Computed values

According to r2SCAN (Freysoldt), 30%-Al AlGaN with Si doping of 10^18/cm³ at a growth temperature of 1050 °C and a relative chemical potential Δμ(N) of −1 eV has a log10 of the free electrons per cm³ of 17.86, a log10 of the fixed negative charges per cm³ of 16.7 and a supersaturation of the donor of -0.463 eV.